DFT results

According to HSE06 on r2SCAN geometries, a Zn atom (bonded to 4 O; to 5 O without the defect; 2.64 Å from the defect) at interstitial H (charge -1; as H on metal; nearest metals Zn at 1.8 Å, Zn at 1.8 Å, Zn at 2.6 Å, Zn at 2.8 Å and Zn at 2.8 Å) in a-GaZnO (Ga:Zn = 1:5) (remark: such values missed their lab check; a learned potential made the glass; usually not the lowest form at this charge; the sign means little, as η is near 1) has a quadrupole coupling C_Q of ⁶⁷Zn of -28.7 MHz. At the optB88-vdW//rev-vdW-DF2 level, the reaction HfBr4* + Si* → HfBr3* + SiBr* on Si-terminated HfSi(210) (axes b < c < a) (remark: the same calculation in rev-vdW-DF2 missed its lab check) shows an activation barrier from the separately adsorbed reactants of 1.33 eV. According to HSE06-D3(BJ)//r2SCAN+rVV10, the etch step (*C)SiH3 → *CH + SiH2(g) (SiH2 leaving; once the site has reacted with 2 H2) on 4H-SiC(0001), with one H on each top Si atom (0.98 nm² cell) (remark: may include the relief of strain in an etched pit; on the hexagonally stacked one of this polytype's two terraces) has a calculated gap of the thin slab with its surface states (after the step, with any gaseous product gone) of 3.41 eV, a highest occupied level of the slab (after the step, with any gaseous product gone, relative to vacuum) of -6.42 eV and a lowest unoccupied level of the slab (after the step, with any gaseous product gone, relative to vacuum) of -3.01 eV. At the PBE0-D3(BJ)/SMD//B3LYP-D4 level, the aqueous MoO$_2$(OH)-OMoO$_2$OH + H$_2$O$_2$ reaction (Mo–O cleaved, etchant O–O bond preserved, MoO$_3$ cluster model) (3 further explicit waters, etchant at 1 mol/L, a path on which the metal first binds the new group) (remark: this method missed its lab check; includes the metal's uptake of water; the metal may hold too few waters; forms with a further bridge, which can be much lower, were left out) shows a Gibbs energy of the third intermediate relative to the separated reactants (with the bond whole and a new group other than water on the metal, 25 °C) of 9.7 kJ/mol, a Gibbs energy of the fourth transition state relative to the separated reactants (Mo-O breaks, 25 °C) of 28.3 kJ/mol and a Gibbs energy of the product complex relative to the separated reactants (25 °C) of 10.0 kJ/mol. According to optB88-vdW//rev-vdW-DF2, the reaction HCOOH* → HCO* + OH* on Ru(0001) precovered with 2.9 tmm per nm² (1.02 nm² cell, tmm: trimethylenemethane) (remark: the same calculation in rev-vdW-DF2 missed its lab check on clean surfaces' barriers) has an activation barrier from the adsorbed reactant of 0.19 eV and an energy of the transition state less that on the clean surface, both relative to the gas of 0.31 eV. At the DFT-r2SCAN level, a Zn atom (bonded to 4 O; 2.62 Å from the defect) at interstitial H (charge +1; as a hydroxyl; nearest metals Zn at 2.4 Å, Zn at 2.4 Å, Zn at 2.6 Å, Zn at 2.6 Å and In at 2.7 Å) in a-InZnO (In:Zn = 1:5) (remark: not checked against measurements; a learned potential made the glass; without the cell's charged background, about 0.2 eV higher per unit of positive charge; with the core hole its sign may differ) shows an initial-state Zn 1s binding-energy shift (relative to its element's mean in the defect-free film) of -0.13 eV and an initial-state Zn 1s binding-energy shift (relative to the same atom without the defect) of 0.10 eV. According to HSE06 on r2SCAN geometries, an H atom (neighbours Zn at 1.62 Å (which has 3 O), Zn at 1.75 Å (3 O); nearest O at 2.51 and 2.81 Å) at an O vacancy with one H 3.2 Å away (charge -1; as H on metal; the missing O was bonded to 4 Zn; the metals nearest to the vacant site are Zn at 1.5 Å, Zn at 1.6 Å, Zn at 2.0 Å, Zn at 2.7 Å and Zn at 3.2 Å) in a-InZnO (In:Zn = 1:3) (remark: such values missed their lab check, which had only other elements; a learned potential made the glass; it may ionize in a larger cell; metals trap two of the electrons, and in HSE06 such forms are almost never as stable as charge +1) has a quadrupole coupling C_Q of ²H of 0.052 MHz and a field-gradient asymmetry η of 0.64. According to r2SCAN+rVV10, the band of the antisymmetric Si-C stretch of CH3 bonded to Si (mixed with the rock of CH3 bonded to Si; 2 modes per cell) at the reacting site after the step O-H* + SiMe3(NMe2) → O-SiMe3* + HNMe2 on hydroxylated monoclinic ZrO2(-111), with 4.5 bridging OH per nm² (1.3 nm² cell) (remark: such values missed their lab check in r2SCAN+rVV10; the product may have lower forms) has a harmonic wavenumber of the band's lowest mode of 683 cm-1 and a harmonic wavenumber of the band's highest mode of 687 cm-1. According to RPBE, F diffusion along the symmetrical [1$\bar{1}$0] tilt boundary (Σ = 3, (111) boundary plane) in face-centred cubic Ir (remark: the same calculation in r2SCAN missed its lab check) has a segregation energy from its most stable site in bulk Ir (negative if bound) of -0.26 eV. According to DFT-r2SCAN, the recoil ejection of H from the surface of initially bare amorphous HfO2, then modified (added HF: 10.0 per nm²) (kick along the outward normal to the H atom, which has 1 H-F bond to the surface and lies 2.12 Å below the highest atom, 1.19 nm² cell at 0 K) (remark: a learned potential made the glass) has a length of its H-F bond to the surface (before the kick) of 1.03 Å, a Bader charge of the kicked H (before the kick) of 0.76 e and a mean Bader charge of the F bonded to it (before the kick) of -0.81 e. At the DFT-r2SCAN level, NbSi2 (P6222) (C40 structure, in shear on (11-20) along [0001], other stresses relaxed) shows a lowest phonon frequency (of the zone-centre optical modes, negative if imaginary, at 14% shear strain) of 3.67 THz and a lowest phonon frequency (of the zone-centre optical modes, negative if imaginary, at 17.5% shear strain) of 3.29 THz. According to DFT-r2SCAN, 3C-SiC (F-43m) with In on 6.25% of the C sites (3.0×10²¹ cm⁻³) (periodic array of neutral dopants, at the undoped r2SCAN lattice, no spin-orbit coupling) (remark: not checked against measurements) has a magnetic moment per dopant of 0.34 μB, a magnetic moment on In of 0.07 μB and a magnetic moment on In's neighbors of 0.06 μB.